With DFT (LDA), we obtain for Hf2AsP (R-3m, #166) (remark: doubtful: it includes the strain energy of another functional's geometry) a formation energy per atom of -1.20 eV/atom.